DFT results

r2SCAN gives Hf5Fe4Ir (P4/mmm) a DOS(EF) of 0.34 per eV per atom. r2SCAN gives Mg2Al5 (C2/c) a DOS(EF) of 0.36 per eV per atom. r2SCAN+rVV10 gives Y3GeTe2 (Immm) a DOS(EF) of 0.32 per eV per atom. r2SCAN gives Y3Ag2Zn9 (Immm) a DOS(EF) of 0.43 per eV per atom. r2SCAN gives Sr2Pd4In3Ge (P-4m2) a DOS(EF) of 0.47 per eV per atom. r2SCAN predicts that ScMgZr4 (P21/m) has a DOS(EF) of 1.33 per eV per atom. r2SCAN gives V2Ir2Pd (P4/mbm) a DOS(EF) of 0.76 per eV per atom. r2SCAN predicts that La2PdAl3 (R-3m) has a DOS(EF) of 0.52 per eV per atom. r2SCAN gives CaMgPt2 (Pmmm) a DOS(EF) of 0.24 per eV per atom. r2SCAN predicts that Sc5Rh4In (P4/mmm) has a DOS(EF) of 0.41 per eV per atom. r2SCAN gives NaVSe2 (R-3m) a DOS(EF) of 0.15 per eV per atom. r2SCAN predicts that HfRh3Ge2 (P63/mmc) has a DOS(EF) of 0.26 per eV per atom. r2SCAN predicts that UPd2Al3 (P6/mmm) has a DOS(EF) of 0.31 per eV per atom. r2SCAN predicts that Hf2CuZn (Amm2) has a DOS(EF) of 0.88 per eV per atom. r2SCAN predicts that TiW (P21/m) has a DOS(EF) of 1.30 per eV per atom. r2SCAN gives Mn5GeSi2 (Amm2) a DOS(EF) of 0.33 per eV per atom. r2SCAN predicts that Mg3Ag2Au4 (C2/c) has a DOS(EF) of 0.26 per eV per atom. r2SCAN gives ScIr4Zn8 (I4/mmm) a DOS(EF) of 0.35 per eV per atom. r2SCAN predicts that Sr2Au6AlSi (R-3m) has a DOS(EF) of 0.32 per eV per atom. r2SCAN predicts that CaYRu2Si2 (P4mm) has a DOS(EF) of 0.53 per eV per atom. r2SCAN predicts that Na8AuHg2 (C2/m) has a DOS(EF) of 0.36 per eV per atom. r2SCAN gives Ca2Ag17 (R-3m) a DOS(EF) of 0.27 per eV per atom. r2SCAN+U predicts that Ni5MnO4(BO3)2 (Pmc21) has a DOS(EF) of 0.19 per eV per atom. r2SCAN predicts that Ta6NbW3 (P21/m) has a DOS(EF) of 0.95 per eV per atom. r2SCAN predicts that Mg6Ni2In (Immm) has a DOS(EF) of 0.42 per eV per atom. r2SCAN gives MgPdCu4 (F-43m) a DOS(EF) of 0.33 per eV per atom. r2SCAN predicts that ZrTi2Ga4 (I4/mmm) has a DOS(EF) of 0.62 per eV per atom. r2SCAN gives Ag3Mg2SnS6 (C2/m) a DOS(EF) of 0.49 per eV per atom. r2SCAN+U gives EuGe2VO7 (C2) a DOS(EF) of 0.29 per eV per atom. r2SCAN gives Ni4PdPt (Pmmm) a DOS(EF) of 1.13 per eV per atom. r2SCAN gives Gd2Pd2Pb (P4/mbm) a DOS(EF) of 0.50 per eV per atom. r2SCAN predicts that SrRhZnGa (R3m) has a DOS(EF) of 0.45 per eV per atom.